a rearranged configuration of a-Si3N4 with surface NH2 and NH after HF adsorption at 3.4 molecules/nm² (1.16 nm² surface cell) was studied in HSE06//r2SCAN+rVV10 (remark: a rebuilt layer, which a real surface needn't reach; one patch of a glass that a learned potential made), where its vacuum-level shift ΔE_vac from the unmodified surface, with the slab-interior potential as reference equals 0.27 eV. Within HSE06//r2SCAN+rVV10, initially bare a-InGaZnO4 after replacement of 1.7 O/nm² with Br (2 Br per O replaced) (1.16 nm² surface cell) (remark: one patch of a glass that a learned potential made) is found to have a vacuum-level shift ΔE_vac from the unmodified surface, with the slab-interior potential as reference of 0.28 eV.